Computed values

- (001)-(2×1) surface of Si with a Ge surface layer one atom thick, clean away from the reaction site, reaction BH* → B* + H* (decomposition of an adsorbed fragment; the group's H moves to a surface Ge atom that is three or more bonds from its site) bridging neighbouring atoms of two dimers in one row (Ge and Ge), 2.36 nm² cell: r²SCAN+rVV10 (remark: the reference surface relaxed to a lower form; the surface rearranged as it relaxed) transition-state interatomic distance of the H–Ge bond made in the reaction 1.67 angstrom, TS bond length of the B–H bond that is cleaved 2.34 angstrom, lower-bound estimate of the transition structure's imaginary frequency 620 cm-1